First-principles data

| formula | space group | system | theory | remark | energy of substitution [eV] |
|---|---|---|---|---|---|
| Ti₂ReB₂ | P4/mbm | W_Re center, 1 out of 6 | r²SCAN+rVV10 | doubtful: it includes the strain energy of another functional's geometry | 1.05 |
| CsRbAgSbCl₆ | F-43m | Ge_Sb center, 1 out of 4 | PET-MAD-S 1.6+D3(BJ) (machine-learned potential) | - | 0.10 |
| 3R-InSe | - | Ge_In center (site 1 of 2), 1 out of 14 | r²SCAN+rVV10 | - | 1.84 |
| 1T-TaS₂ | P-3m1 | Br_S center, 1 out of 18 | PET-OMat-S (machine-learned potential) | doubtful: it includes the strain energy of another functional's geometry | -0.19 |
| AgGaSeS | P-4 | Zn substituting for Ga (next to 4 S), 1 in 8 | SevenNet-l3i5+D3(BJ) (machine-learned potential) | - | 0.51 |
| 1T-PtSe2 | P-3m1 | P substituting for Se, 1 in 18 | PET-OMAD-S (machine-learned potential) | doubtful: it includes the strain energy of another functional's geometry | 0.24 |
| fcc Pt | - | Pd_Pt center, 1 out of 27 | DFT-PBE | - | -0.11 |
| hexagonal LiO | - | N_O center, 1 out of 16 | DFT-PBE | - | 3.37 |
| Be₄PdZn | F-43m | Ni_Zn center, 1 out of 4 | vdW-DF-C09 | doubtful: it includes the strain energy of another functional's geometry | -0.13 |
| GeSi₄C | P3m1 | As_Ge center, 1 out of 4 | PET-OMAD-S (machine-learned potential) | - | 1.03 |
| HfSiC₂ | R3m | N_C center (next to 1 Hf and 3 Si), 1 out of 14 | DFT (LDA) | - | -1.90 |
| SnGe₂SeTe₂ | P3m1 | Sb_Se center, 1 out of 4 | r²SCAN+rVV10 | doubtful: it includes the strain energy of another functional's geometry | 1.11 |
| Ti₄InAlC₂ | P-6m2 | Zn_Al center, 1 out of 4 | DFT-PBE | doubtful: it includes the strain energy of another functional's geometry | 0.73 |
| NbWMo₂Se₈ | P-6m2 | Bi_Se center (site 4 of 4), 1 out of 24 | r²SCAN+D3(BJ) | - | 2.62 |
| epsilon-HfH₂ | - | Sn_Hf center, 1 out of 16 | DFT (LDA) | doubtful: it includes the strain energy of another functional's geometry | 4.33 |
| TaRu2Al | P4/mmm | Pt substituting for Ru, 1 in 16 | DFT-PBEsol | - | 0.39 |
| Ge₃N₄ | P31c | Si_Ge center (site 2 of 2), 1 out of 12 | PBE+D3(BJ) | doubtful: it includes the strain energy of another functional's geometry | -2.40 |
| TiTaSi₄ | F222 | vanadium-for-Ti substitution, 1 out of 6 | PET-OMat-S (machine-learned potential) | - | 0.37 |
| C15 CsBi₂ | - | Cd_Bi center, 1 out of 16 | DFT-r2SCAN | doubtful: it includes the strain energy of another functional's geometry | 0.54 |
| calcite-type GaBO₃ | R-3c | Si_B center, 1 out of 8 | DFT-r2SCAN | - | 3.26 |
| Ni₆InAs | P4/mmm | Hg_In center, 1 out of 4 | PET-OMat-S (machine-learned potential) | - | 1.11 |
| Hf₃CN₂ | P-3m1 | P_C center, 1 out of 4 | DFT-PBE | - | 1.82 |
| Ga₂NP | P-4m2 | O_N center, 1 out of 8 | MACE-MPA-0 (machine-learned potential) | - | -2.65 |
| cubic ReO₃ | Pm-3m | Ta_Re center, 1 out of 8 | DFT-r2SCAN | doubtful | -3.72 |